formula  symmetry  method  N_v*K* (electrons, HSE06)  smallest principal electron effective mass (HSE06) [mₑ]  HSE06 conduction-band effective mass in the heavy-mass direction [mₑ]  minimum vertical separation between the two lowest conduction bands near the CBM (HSE06) [eV]  assured Fermi surface complexity factor for electrons from HSE06  assured DOS mass m_d* for electrons from HSE06 [mₑ]
Al2Hg5Te8  I-4m2  HSE06  0.9  0.10  0.11  0.45  0.9  0.09